Simulation summary

Calculations on W2B (space group I4/mcm, tetragonal) (+3.6% [001]/[100] shear strain) with DFT-r2SCAN yield a mean NN distance of 2.351 Å, a minimum first-shell distance around B of 2.351 Å and a first-shell B bond distance (max.) of 2.415 Å.
Calculations on Ga2Al3N5 (space group Imm2) (+6.75% shear strain between [001] and [100]) with DFT-HSE06 yield a mean NN distance of 1.881 Å, a minimum first-shell distance around Al of 1.865 Å and a first-shell Al bond distance (max.) of 1.925 Å.
Calculations on Pb4CdS4Te (space group I4/m) (+1% uniaxial strain along [100], other dimensions held) with DFT-HSE06 yield a mean NN distance of 2.797 Å, a minimum first-shell distance around Pb of 2.767 Å and a first-shell Pb bond distance (max.) of 3.410 Å.
With DFT-r2SCAN, we obtain for Ca2Sc3Se6 (space group C2/m, monoclinic) (in the unit cell of Ca2Sc3S6) a mean NN distance of 2.659 Å and a ⟨d⟩ from the Se site to its 5 NNs of 2.703 Å.
Calculations on ZrNbSe3Te (space group Pm, monoclinic) (+3% (001) biaxial strain, out-of-plane dimension fixed) with r2SCAN+rVV10 yield a mean NN distance of 2.681 Å, a minimum first-shell distance around Te of 2.818 Å and a first-shell Te bond distance (max.) of 2.919 Å.
With DFT-r2SCAN, we obtain for Mn3Sb (space group Cmcm) (on the lattice of Mn3As) a mean NN distance of 2.644 Å and a ⟨d⟩ from the Sb site to its 9 NNs of 2.722 Å.
Calculations on V3AuN (space group P4/mmm, tetragonal) (in the unit cell of Mn3AuN) with DFT-PBEsol yield a mean NN distance of 2.090 Å and a ⟨d⟩ from the V site to its 2 NNs of 1.939 Å.
With DFT-r2SCAN, we obtain for Ta4Rh (space group I4/m, tetragonal) (+3% (001) biaxial strain, out-of-plane dimension fixed) a mean NN distance of 2.856 Å, a minimum first-shell distance around Ta of 2.856 Å and a first-shell Ta bond distance (max.) of 2.890 Å.